## cubic zirconium (Zr) in Fm-3m, (110) facet, thickness t = 14.2 Å
EAM (force field) results
surface formation energy: 1.63 J m-2
lab value: Zr (α (hcp), P63/mmc): mean surface energy = 1.9 J/m²

## tetragonal Ba₃SrCa₂(110) slab in P4/mmm, thickness t = 13.2 Å
GGA-PBEsol results
WF: 2.48 eV

## trigonal VMoP₂ in P-3m1
r2SCAN meta-GGA results
density of states N(E) averaged over approximately EF ± 0.4 eV: 0.441 states/eV per atom

## monoclinic RhPoBr in C2/m, atomically thin sheet, thickness of 3 layers
optB88-vdW results
cleaving energy: 0.40 J m-2

## La5CoAu2 in Pbam
GGA-PBEsol results
cell volume per atom: 27.6 A^3/atom

## monoclinic La₂MnNiO₆(010) slab in P2₁/c, thickness t = 5.4 Å
HSEsol results
conduction band minimum below the vacuum level: 4.23 eV

## triclinic CrAu₈Ag₂(001) slab in P-1, thickness t = 7.6 Å
r2SCAN meta-GGA results
remark: not the ground state
WF: 4.77 eV

## tetragonal Na₃GaI₄(100) slab in I4/mmm, thickness t = 12.8 Å
GGA-PBEsol results
E_vac − E_VBM: 4.76 eV

## tetragonal Ca₂LaCu(110) slab in P4mm, thickness t = 10.2 Å
HSE06 hybrid DFT results
density of states N(E) averaged over approximately EF ± 0.2 eV: 0.850 states/eV per atom

## orthorhombic NiCo₂Ge₂ in Pmma, Ga at the Co position (10-fold site), 1-in-12 replacement
GGA-PBEsol results
energy of substitution: 0.98 eV

## monoclinic CaMnF₆(100) slab in C2/m, thickness t = 11.7 Å
HSE06 hybrid DFT results
largest atomic spin magnetic moment: 2.642 μ_B

## hexagonal HfZrSbAs in P6₃mc, Ti at the Zr position, 1-in-8 replacement
DFT-LDA results
remark: doubtful: it includes the strain energy of another functional's geometry
energy of substitution: 0.66 eV

## hexagonal BaTaSe₃(10-10) slab in P6₃/mmc, thickness t = 6.1 Å
r2SCAN meta-GGA results
surface formation energy: 0.25 J m-2

## chalcopyrite magnesium silicon phosphide in I-42d, Ir at the Si position, 1-in-10 replacement
r2SCAN meta-GGA results
a: 5.722 Å
unit-cell edge length c: 10.18 Å
mean distance between the dopant and its 4 nearest neighbours: 2.270 Å
relative variation of the volume per atom: 0.285 %

## monoclinic Cd₄ZnS₃Se₂ in Cm
GGA-PBEsol results
lowest ω_opt(Γ) (< 0 if imaginary): 37.85 cm^-1

## rhombohedral Ti₅Ru₂C₃ in R-3m, neutral Ti monovacancy (site 3 of 3), 40-atom simulation cell
GGA-PBEsol results
density of states N(E) averaged over approximately EF ± 0.4 eV: 0.526 states/eV per atom

## tetragonal RhIn₄ in P4/mmm
PBEsol+DMFT results
calculated band gap Eg: 0.00 eV

## tetragonal CoGa₂ in I4/mmm
MACE-MPA-0 (machine-learned potential) results
formation energy: -0.22 eV per atom

## tetragonal Cu₁₄ZnIn in P4/mmm, neutral Cu monovacancy (site 4 of 5), 32-atom simulation cell
r2SCAN+rVV10 results
density of states N(E) averaged over approximately EF ± 0.4 eV: 0.291 states/eV per atom

## trigonal CsKZn₂As₂(11-20) slab in P-3m1, thickness t = 8.4 Å
HSE12 results
calculated band gap Eg: 1.95 eV

## MoSi2-type Au₂Al(100) slab in I4/mmm, thickness t = 8.3 Å
vdW-DF-cx results
density of states N(E) averaged over approximately EF ± 0.2 eV: 0.306 states/eV per atom

## Nb2W3Mo4 in P-3m1, (0001) surface, 16.6 Å film
GGA-PBEsol results
WF: 4.14 eV

## hexagonal Al₃AsSb₂ in P6₃mc, neutral interstitial Sb, 48 atoms per supercell, pure elements as reference
MACE-MPA-0 (machine-learned potential) results
E_form: 2.70 eV

## tetragonal BaPd₂P₄(100) slab in I4/mmm, thickness t = 6.8 Å
rVV10 results
WF: 4.12 eV

## ScGeO in P4/nmm
r2SCAN meta-GGA results
density of states N(E) averaged over approximately EF ± 0.2 eV: 0.179 states/eV per atom

## tetragonal PdPt₃Ni₄Ge₂Ti₂ in I4mm
GGA-PBEsol results
formation energy: -0.43 eV per atom

## NiAs-type IrSn, Bi at the Ir position, 16.7% Bi doping
OFR2 results
density of states N(E) averaged over approximately EF ± 0.4 eV: 0.508 states/eV per atom

## trigonal LaCu₂InO₄(11-20) slab in P-3m1, thickness t = 3.6 Å
GGA-PBEsol results
calculated Eg^dir: 1.266 eV

## orthorhombic VPt₅Ni₆(001) slab in Immm, thickness t = 11.3 Å
r2SCAN meta-GGA results
density of states N(E) averaged over approximately EF ± 0.2 eV: 1.434 states/eV per atom

## monoclinic AuCu₂In₄ in C2/m
r2SCAN meta-GGA results
a: 7.455 Å
lattice parameter b: 4.322 Å
unit-cell edge length c: 9.284 Å
density: 9.030 g/cm3
avg. NN distance rNN: 2.668 Å
interaxial angle β in the conventional cell: 105.6 deg

## monoclinic SrV₃O₈(110) slab in C2/m, thickness t = 9.3 Å
r2SCAN meta-GGA results
surface formation energy: 0.97 J m-2

## cubic palladium (Pd) in Fm-3m
GGA-PBEsol results
density of states N(E) averaged over approximately EF ± 0.2 eV: 2.200 states/eV per atom
average Fermi velocity: 2.977 10⁵ m/s